Calculated properties

| crystal | symmetry | case | method | remark | result |
|---|---|---|---|---|---|
| the gas-phase abstraction Mo((CH3)3CN)2(N(CH3)2)2 + CH3 → Mo((CH3)3CN)2(CH3NCH2)(N(CH3)2) + CH4 | - | - | r²SCAN-D4//ωB97X-D3(BJ) | the same calculation in ωB97M-V missed its lab check on activation energies | doublet TS enthalpy relative to isolated reactants (T = 298 K) 13.1 kJ mol⁻¹ |
| α-quartz silicon dioxide | - | Ga–Ga complex (Ga<sub>Si</sub>–Ga<sub>Si</sub>), charge -1, spin 1/2, about C1 symmetry, nucleus: Ga with 4 O at 1.77 to 1.92 Å, part of the defect, 1.92 Å from the atom with the most spin | PBEsol on HSE06 geometries | - | nuclear quadrupole coupling constant (NQCC) of gallium-69 33.4 MHz; spin density integrated over the atom's Voronoi cell -0.007 electrons |
| α-PbO2-type TiO2 with 2 La for Ti and 1 W for Ti in 16 formula units | - | lowest arrangement found, stress-free, space group P1 | r²SCAN+rVV10 | not checked against measurements; the α-PbO2-type cell is partly reconstructed; the α-PbO2-type cell's phonons weren't tested | avg. bond distance for Ti 1.928 Å; effective coordination number (ECN) of titanium 5.2; avg. bond distance for W 1.892 Å; effective coordination number (ECN) of tungsten 5.4; avg. bond distance for La 2.430 Å; effective coordination number (ECN) of lanthanum 7 |
| bare Pt(111) | - | adsorbed atomic O, coverage 0.94 per nm² | r²SCAN on r²SCAN+rVV10 geometries | - | work function after adsorption 5.83 eV |
| gas-phase dissociative electron attachment e⁻ + Ti(OMe)4(AsH3) → Ti(OMe)4⁻ + AsH3 | - | - | PBE0-D3(BJ)//ωB97X-D3(BJ) | not checked against measurements | thermochemical onset at 0 K -0.20 eV |
| 3C-silicon carbide | F-43m, No. 216 | substitutional Mo on the Si site, 3C polytype, charge 0, spin 1, about Td symmetry, nucleus: Si with 4 C at 1.88 to 1.89 Å, 6.17 Å from the atom with the most spin, mean of 12 alike | HSE06 hybrid DFT | the isotropic part lacks core polarization | isotropic HFCC of ²⁹Si -0.92 MHz; axial spin-dipolar term b of the ²⁹Si A-tensor (A∥ = a<sub>iso</sub> + 2b) -0.07 MHz |
| hydroxylated (0001) surface of hexagonal La<sub>2</sub>O<sub>3</sub> with 10.0 OH groups per nm² | - | surface O atom (bonded to 3 La, and to Al of the adsorbate; 0.7 Å below the adsorbate-free surface's top heavy atom) beside the adsorbed product of the step O-H* + AlEt3 → O-AlEt2* + C2H6, coverage 0.83 per nm² | PBEsol ΔSCF on r²SCAN+rVV10 geometries | its lab check passed, but had no case like this; one of several forms of this termination; the surface is metastable, as it has a lower form; the product may have lower forms; a little less sure, as it converged slowly | E<sub>B</sub>(O 1s) (adsorbate-free surface E<sub>vac</sub> = 0, calibrated to one experimental line) 532.90 eV |
| cubic strontium titanium oxide | Pm-3m, No. 221 | substitutional Cd on the Sr site | r²SCAN with HSE06 band edges | the carriers may be the host's own; a charge may not be stable; the host's gap is unsure; the carriers probably lie mostly on the host's atoms | ε(+2/0) − E<sub>v</sub> 0.62 eV; E<sub>c</sub> − ε(+2/0) 2.71 eV |
| bare W(110) | - | surface W atom (bonded to H and 10 W, and to C of the adsorbate; level with the adsorbate-free surface's top heavy atom; one of 3 alike) beside the adsorbed product of the step C5H5* → C5H4* + H* (earlier: Cp is adsorbed alone), coverage 0.88 per nm² | PBEsol ΔSCF on r²SCAN+rVV10 geometries | its lab check passed, but had no case like this; the product may have lower forms | W 4f7/2 core-level binding energy relative to E<sub>F</sub> (calibrated against one experimental peak) 31.18 eV; W 4f7/2 BE shift from the substrate signal -0.21 eV |
| gaseous OsF3 | - | name: osmium trifluoride | binary-encounter-Bethe (BEB) theory on G0W0 levels//ωB97X-D3(BJ) | not checked against measurements | electron-impact ionization rate constant (Maxwellian EEDF, T<sub>e</sub> = 2 eV) 1.2e-16 m³/s; electron-impact ionization rate constant (Maxwellian EEDF, T<sub>e</sub> = 3 eV) 1.1e-15 m³/s; electron-impact ionization rate constant (Maxwellian EEDF, T<sub>e</sub> = 5 eV) 8.2e-15 m³/s; electron-impact ionization rate constant (Maxwellian EEDF, T<sub>e</sub> = 10 eV) 4.8e-14 m³/s |
| Si<sub>2</sub>H<sub>6</sub>* dissociation into SiH<sub>3</sub>SiH<sub>2</sub>* and H* on the Si-terminated (112) surface of tetragonal MoSi<sub>2</sub> with 4.8 preadsorbed Cl atoms per nm² | - | 1.24 nm² cell | harmonic transition-state theory on rev-vdW-DF2 | this method missed its lab check on clean surfaces' barriers; the surface itself rearranges; the layer rearranges into a higher form than its reference, and a lower one may exist; any barrier to entering the layer is left out; only an estimate, as no saddle converged | log₁₀ of the reaction probability per gas-surface collision at 300 °C, without blocking by the layer -4.7 |
| nickel monosilicide | Pnma, No. 62 | P<sub>i</sub> migration, at rest P takes a site of Si and pushes that atom out, at the highest saddle for diffusion within the (001) plane, P next to 4 Ni and 2 Si, host Ni displaced off the lattice sites | r2SCAN meta-GGA | - | partial charge on phosphorus from Bader analysis -1.05 e; QTAIM atomic basin volume of P 15.2 Å^3 |
| single Ta adatom at a square-microfacet (A-type) step on the Ru(0001) surface | - | - | transition-state theory on r²SCAN+rVV10 with PBEsol's prefactor | this method missed its lab check on barriers; the slab's magnetism may be an artefact; the prefactor is assumed, and may be tenfold off | step-edge exchange rate per path for adatom descent at 25 °C 4.9e+07 s⁻¹; step-edge exchange rate per path for adatom descent at 100 °C 4.2e+08 s⁻¹; step-edge exchange rate per path for adatom descent at 250 °C 4.8e+09 s⁻¹; step-edge exchange rate per path for adatom descent at 400 °C 1.9e+10 s⁻¹ |
| amorphous indium-zinc oxide (1:2 In:Zn) | - | O atom (bonded to 1 In and 3 Zn; 2.76 Å from the defect) at an O vacancy holding two H (charge 0; as two H on metals; the missing O was bonded to 2 In and 2 Zn; nearest metals Zn at 1.9 Å, In at 2.4 Å, Zn at 2.6 Å, In at 2.8 Å and Zn at 3.0 Å) | HSE06 on r²SCAN geometries | such values missed their lab check; a learned potential made the glass | ¹⁷O quadrupolar coupling constant C_Q -2.18 MHz |
| atomic N adsorbed on clean Ag(111) | - | coverage 0.87 per nm² | r²SCAN+rVV10 | - | net QTAIM charge of the adsorbate -0.83 e; ΔΦ<sub>ads</sub> 0.29 eV; absolute Hirshfeld spin moment of the adsorbate 0.00 Bohr magnetons |
| copper at the coincidence-lattice interface between the (111) face of Rh and the (0001) face of Ti | - | most stable site, one solute atom per 1.00 nm², matched at 16:13 surface cells, rotated by 13.9°, Ti strained by 1.6% and 1.6% | r2SCAN meta-GGA | an idealized interface, with no sites tried inside the Ti; a lower structure may exist | distance from the Cu solute to the nearest Rh atom 2.62 Å; net Bader charge of the Cu solute 0.22 e; Hirshfeld magnetic moment of the Cu solute 0.00 Bohr magnetons; Cu solute Voronoi volume 13.6 Å^3 |
| Al diffusion along the Σ5 (310)[001] symmetric tilt grain boundary in fcc Ir | - | - | DFT (PBEsol) | the same calculation in r2SCAN missed its lab check | Al–V pair migration energy along [001] (Ir sites) 1.46 eV; Al–V pair migration energy along [1-30] (Ir sites) 1.54 eV; activation energy for migration of the Al interstitial or interstitialcy along [001] 2.02 eV; activation energy for migration of the Al interstitial or interstitialcy along [1-30] 1.56 eV |
| 2H-phase MoTe<sub>2</sub> (P63/mmc) with 2.08% Sb-for-Te substitution (dopant concentration 5.4×10²⁰ cm⁻³) | - | bulk layered crystal, periodic array of neutral dopants, at the undoped r2SCAN+rVV10 lattice, no spin-orbit coupling | TASK on r²SCAN+rVV10 geometries | not checked against measurements | E_K − E<sub>c</sub> in the undoped host 0.027 eV; change on doping in the energy of the conduction valley at K relative to the band edge 0.000 eV; depth of the K valence valley below the VBM, undoped host 0.038 eV; change on doping in the depth of the valence valley at K below the valence band edge 0.011 eV |
| decomposition of surface-bound (CH<sub>3</sub>)<sub>3</sub>CNH<sub>2</sub> to surface-bound CH<sub>3</sub>C(CH<sub>2</sub>)(CH<sub>3</sub>)NH<sub>2</sub> and H on Mo(110) with 5.3 coadsorbed Br atoms per nm² | - | 1.12 nm² cell | harmonic transition-state theory on RPBE//rev-vdW-DF2 | the layer rearranges into a higher form than its reference, and a lower one may exist; may be too fast, as any rise to the separated fragments isn't counted; the reactant is unbound in this method, so this means little | log10(k<sub>f</sub>/s⁻¹) at 200 °C 0.8; log10(k<sub>f</sub>/s⁻¹) at 300 °C 2.8; log10(k<sub>f</sub>/s⁻¹) at 400 °C 4.3 |
| cobalt | P6<sub>3</sub>/mmc, No. 194 | in tension along [2-1-10], other stresses relaxed | DFT (PBEsol) | - | effective elastic modulus of the slowest sound wave at tensile strain ε = 7.5% 19.1 GPa |
| ditantalum nitride | P-31m, No. 162 | substitutional Fe on the Ta site | optB86b-vdW on r²SCAN geometries | not checked against measurements | solution energy of Fe relative to bulk Fe and bulk Ta 2.02 eV |
| wurtzite cadmium selenide | - | substitutional Er on the Cd site | HSE06 + a hydrogenic model with r²SCAN's band mass | spin-orbit coupling matters here, and is left out; this method missed its lab check; 4f levels left out | ε(+1/0) − E<sub>v</sub> 1.57 eV; E<sub>c</sub> − ε(+1/0) 0.02 eV |
| InGaZnO<sub>4</sub> in the R3m structure with 11.1% Ta occupancy of the Zn positions (dopant density 1.4×10²¹ cm⁻³) | - | crystal with Ga and Zn in separate layers, periodic array of neutral dopants, at the undoped r2SCAN lattice, site symmetry m, no spin-orbit coupling | LAK on r²SCAN geometries | not checked against measurements; another form is close in energy, and other methods may prefer it | height of the Fermi level above the conduction band bottom 1.798 eV |
| dissociation of [Pt(NO<sub>3</sub>)(H<sub>2</sub>O)<sub>3</sub>]⁺ into [Pt(NO<sub>3</sub>)(OH)(H<sub>2</sub>O)<sub>2</sub>] and H⁺ in aqueous solution | - | ligand, in any protonation state: nitrate | ωB97M-V/C-PCM//B3LYP-D4 with no outer waters and a literature proton hydration energy | the same calculation in ωB97M-V/SMD missed its lab check | ionisation constant pKa at 25 °C -4.7 |